When the Mn_Cu substitutional defect at the Σ5(210)[001] STGB in fcc Cu (0.14 nm² of GB area per Mn atom, stretched perpendicular to the GB plane at 0 K, in-plane lattice parameters fixed, bicrystal of 30 sites, 3.6 Å minimum width, GBs 12 Å apart, strain measured from the undoped bicrystal length, tension taken as positive) is calculated with r2SCAN, the normal component of stress at 0% extension is -4.2 GPa, the normal component of stress at 3% extension is 1.5 GPa, the normal component of stress at 6% extension is 6.3 GPa, the normal component of stress at 9% extension is 10.5 GPa, the normal component of stress at 12% extension is 13.8 GPa and the normal component of stress at 15% extension is 16.4 GPa.